First-principles data

crystal  space group  case  theory  result
Al1 C1 O1 W1  P3m1, No. 156  lattice parameters set to AlWCN values  r2SCAN  resistivity times mean free path, ρλ (in the basal plane) 11.05 10⁻¹⁶ Ω m²; resistivity times mean free path, ρλ (along c) 34.12 10⁻¹⁶ Ω m²
lutetium  P6_3/mmc, No. 194  -  LDA  resistivity times mean free path, ρλ (in the basal plane) 13.20 10⁻¹⁶ Ω m²; resistivity times mean free path, ρλ (along c) 5.847 10⁻¹⁶ Ω m²
Ge1 Si1 Ta1  I4mm, No. 107  -  PBEsol  resistivity times mean free path, ρλ (in the basal plane) 11.98 10⁻¹⁶ Ω m²; resistivity times mean free path, ρλ (along c) 16.01 10⁻¹⁶ Ω m²
γ-vanadium dihydride  -  -1% (001) biaxial strain  PBEsol  resistivity times mean free path, ρλ (in the basal plane) 7.239 10⁻¹⁶ Ω m²; resistivity times mean free path, ρλ (along c) 6.632 10⁻¹⁶ Ω m²; energy relative to the unstrained cell 1.273 meV/atom; mean in-plane stress, positive in tension -3.446 GPa
fcc palladium  -  uniaxial [001] strain of +1.2%  PBE  resistivity times mean free path, ρλ (in the basal plane) 4.365 10⁻¹⁶ Ω m²; resistivity times mean free path, ρλ (along c) 4.330 10⁻¹⁶ Ω m²; energy relative to the unstrained cell 0.584 meV/atom; uniaxial stress, positive in tension 0.978 GPa
gold  I4/mmm, No. 139  -  WC  resistivity times mean free path, ρλ (in the basal plane) 8.348 10⁻¹⁶ Ω m²; resistivity times mean free path, ρλ (along c) 8.501 10⁻¹⁶ Ω m²
trigonal dititanium carbide  R-3m, No. 166  -  PBEsol  resistivity times mean free path, ρλ (in the basal plane) 10.33 10⁻¹⁶ Ω m²; resistivity times mean free path, ρλ (along c) 20.14 10⁻¹⁶ Ω m²
hexagonal WC  P-6m2  -2.4% uniaxial strain along [0001]  PBE  resistivity times mean free path, ρλ (in the basal plane) 19.90 10⁻¹⁶ Ω m²; resistivity times mean free path, ρλ (along c) 32.62 10⁻¹⁶ Ω m²; energy relative to the unstrained cell 17.43 meV/atom; uniaxial stress, positive in tension -22.25 GPa
silver  Fm-3m, No. 225  biaxially strained by -3% in the (001) plane, cell otherwise fixed  WC  resistivity times mean free path, ρλ (in the basal plane) 8.179 10⁻¹⁶ Ω m²; resistivity times mean free path, ρλ (along c) 8.135 10⁻¹⁶ Ω m²; energy relative to the unstrained cell 25.28 meV/atom; mean in-plane stress, positive in tension -8.703 GPa
Ni1 Ru1  R-3m, No. 166  -  PBEsol  resistivity times mean free path, ρλ (in the basal plane) 4.582 10⁻¹⁶ Ω m²; resistivity times mean free path, ρλ (along c) 4.993 10⁻¹⁶ Ω m²
MoP  P-6m2  at 4 GPa  PBEsol  resistivity times mean free path, ρλ (in the basal plane) 12.35 10⁻¹⁶ Ω m²; resistivity times mean free path, ρλ (along c) 8.902 10⁻¹⁶ Ω m²
α-lanthanum dicarbide  -  -  PBEsol  resistivity times mean free path, ρλ (in the basal plane) 14.09 10⁻¹⁶ Ω m²; resistivity times mean free path, ρλ (along c) 9.589 10⁻¹⁶ Ω m²
C1 N1 Ti2  P4/mmm, No. 123  -  PBEsol  resistivity times mean free path, ρλ (in the basal plane) 9.277 10⁻¹⁶ Ω m²; resistivity times mean free path, ρλ (along c) 8.938 10⁻¹⁶ Ω m²
C1 Hf1 N2 Zr2  P-3m1, No. 164  -  PBEsol  resistivity times mean free path, ρλ (in the basal plane) 8.702 10⁻¹⁶ Ω m²; resistivity times mean free path, ρλ (along c) 10.97 10⁻¹⁶ Ω m²; Poisson's ratio (Hill average) 0.222; longitudinal speed of sound in a polycrystal 7.281 km/s; transverse speed of sound in a polycrystal 4.350 km/s; elastic Debye temperature 625.9 K
beta1-NiZn  P4/mmm  -  PBEsol  resistivity times mean free path, ρλ (in the basal plane) 13.09 10⁻¹⁶ Ω m²; resistivity times mean free path, ρλ (along c) 6.346 10⁻¹⁶ Ω m²
Ir1 Ru1  P4/mmm, No. 123  -  PBEsol  resistivity times mean free path, ρλ (in the basal plane) 3.866 10⁻¹⁶ Ω m²; resistivity times mean free path, ρλ (along c) 4.091 10⁻¹⁶ Ω m²